According to r2SCAN+U and HSE06, InGaVF6 (P312) has a 11 component of the elastic stiffness tensor in Voigt notation of 78.1 GPa, a 12 component of the elastic stiffness tensor in Voigt notation of 47.1 GPa, a 13 component of the elastic stiffness tensor in Voigt notation of 26.4 GPa, a 33 component of the elastic stiffness tensor in Voigt notation of 40.7 GPa, a 44 component of the elastic stiffness tensor in Voigt notation of 10.0 GPa and a 15 component of the elastic stiffness tensor in Voigt notation of 3.3 GPa.

At the r2SCAN level, CaPd2As2 (I4/mmm) shows a mean on-site force constant Φii of Ca of 47 N/m, a mean on-site force constant Φii of Pd of 66 N/m and a mean on-site force constant Φii of As of 128 N/m.

At the r2SCAN+rVV10 level, HgBeTe2 (Pmc21) (at 300 K) shows an a-axis lattice thermal conductivity of a single 100 nm grain of 2.0 W/(m K), a lattice contribution to the thermal conductivity along b within one grain of size 100 nm of 0.89 W/(m K) and a c-axis lattice thermal conductivity of a single 100 nm grain of 0.95 W/(m K).

At the r2SCAN with spin–orbit coupling level, positive charge carriers (holes) in alpha-quartz silica (P3₂21, No. 154) shows a S at carrier concentration 1e+18 cm⁻³ and T = 900 K of 882 μV K⁻¹, a S at carrier concentration 1e+19 cm⁻³ and T = 900 K of 684 μV K⁻¹, a S at carrier concentration 1e+20 cm⁻³ and T = 900 K of 486 μV K⁻¹ and a S at carrier concentration 1e+21 cm⁻³ and T = 900 K of 286 μV K⁻¹.

According to HSE06 with spin–orbit coupling, positive charge carriers (holes) in grumiplucite (Bi₂HgS₄) (C2/m, No. 12) has a (PF/τ)_max (300 K, abs(S) ≥ 100 μV/K) of 4.4 ×10¹⁰ W/(m K² s).

At the HSE06 with spin–orbit coupling level, electrons in Ca2TiO4 (I4/mmm) shows a (S²σ/τ)_max at room temperature of 9.9 ×10¹⁰ W/(m K² s), a (S²σ/τ)_max at T = 600 K of 19 ×10¹⁰ W/(m K² s) and a (S²σ/τ)_max at T = 900 K of 28 ×10¹⁰ W/(m K² s).

According to r2SCAN+U and PBEsol+U, Cu₂NiO₂ (C2/c, No. 15) has a high-frequency dielectric constant of 8.34, an ionic permittivity of 2.16, a refractive index (RI) of 2.89, a Δn of 0.139, a reflectance in the transparent region below the gap of 0.236 and an αe of 10.6 Å³ per formula unit.

At the r2SCAN+rVV10 level, ordered Mg₀.₇₅Hg₀.₂₅Se (P4̄3m, No. 215) (at 300 kelvin) shows a cubic anharmonicity of the forces at classical thermal amplitudes as a percentage of the harmonic term of 23, a 100 × τ_4ph⁻¹/τ_total⁻¹ for heat-carrying modes of 27 and a wave-like tunneling share of κL in percent of 4.

At the r2SCAN level, Zr₅CuSn₃ (P6₃/mcm, No. 193) (remark: without LO-TO splitting) shows a maximum zone-center phonon frequency (no LO-TO splitting) of 248 cm-1.

According to r2SCAN, KLiSi₂O₅ (P2₁, No. 4) (at 600 kelvin) has a κL of 1.7 W/(m K), an isotopically pure lattice thermal conductivity of 1.7 W/(m K), a κph with boundary scattering for 100 nm grains of 1.7 W/(m K), a lattice thermal diffusivity (D_lat) of 0.62 mm²/s, a CV of 2.76 MJ/(m³ K) and a mode-heat-capacity-weighted average anharmonic linewidth as a percentage of frequency of 5.9.

According to r2SCAN, Nb2Ru3Ge2 (R3m) has a u_rms of Nb along c at 298 K of 0.059 Å, a u_rms of Nb perpendicular to c at 298 K of 0.057 Å, a u_rms of Ru along c at 298 K of 0.056 Å, a u_rms of Ru perpendicular to c at 298 K of 0.054 Å, a u_rms of Ge along c at 298 K of 0.069 Å and a u_rms of Ge perpendicular to c at 298 K of 0.065 Å.

At the r2SCAN level, HfMnSi (Pnma, No. 62) shows an average phonon frequency of 226 cm-1, a Debye temperature from the mean phonon frequency of 434 K, a widest gap in the phonon density of states of 60 cm-1, a phonon zero-point energy EZP of 42.1 meV/atom and a specific heat cv at 298 K of 0.255 J g⁻¹ K⁻¹.

At the r2SCAN level, afwillite (Ca₃Si₂O₆(OH)₂·2H₂O) shows a powder d_eff of 0.22 pm/V, a largest nonlinear optical coefficient d with fundamental and second harmonic polarised in the same direction of 0.40 pm/V and a Miller's delta of 0.045 pm/V.

According to r2SCAN, Sc₅C (R3̄m, No. 166) has an atomic volume of 21.7 Å^3/atom.

According to r2SCAN, KNO₃ (potassium nitrate) (R3m, No. 160) (remark: without LO-TO splitting) has a maximum zone-center phonon frequency (no LO-TO splitting) of 1373 cm-1.

At the r2SCAN+U level, Co₂TeO₃ (C2/c, No. 15) (at 600 kelvin) shows a 50% quantile of the κL-weighted phonon frequency distribution for a 100 nm grain size of 49 cm-1 and a 90% quantile of the κL-weighted phonon frequency distribution for a 100 nm grain size of 157 cm-1.